Computed values

Formula	Symmetry	Theory	Remark	Result
triclinic Rb6As2Te7	P-1	r²SCAN+rVV10	the crystal is unstable	energy given off on taking up O2 5.18 eV per molecule
rhombohedral Na2Te7	R-3	r²SCAN+rVV10	the crystal is unstable	energy given off on taking up O2 5.12 eV per molecule
monoclinic SnRa2Cs4As4	Cc	r²SCAN+rVV10	-	energy given off on taking up O2 7.09 eV per molecule; mass that the first step takes up as O2 0.8 %
hexagonal SrNaAs	P-62m	r²SCAN+rVV10	-	energy given off on taking up O2 7.79 eV per molecule; mass that the first step takes up as O2 3.4 %
K2GeTeS2	C2/m	r²SCAN+rVV10	the crystal is unstable	energy given off on taking up O2 6.08 eV per molecule
triclinic Sn2GaCsS6	P1	r²SCAN+rVV10	the crystal is unstable	energy given off on taking up O2 4.52 eV per molecule
chalcopyrite CdGeAs2	-	DFT-r2SCAN	-	energy given off on taking up O2 5.30 eV per molecule; mass that the first step takes up as O2 9.6 %
orthorhombic Os3As4Te2	Pnnm	r²SCAN+rVV10	the crystal is unstable	energy given off on taking up O2 4.26 eV per molecule